Computed values

Mo4IrPt3 in Amm2
functional: GGA-PBEsol
intrinsic resistivity at 300 K: 16.0 micro-ohm cm